Calculated properties

According to r²SCAN+rVV10 with HSE06 band edges, As on Te's site in RhGeTe3 (R-3) has a number of unpaired electrons (q = 0) of 1 and a number of unpaired electrons (q = -1) of 0.00.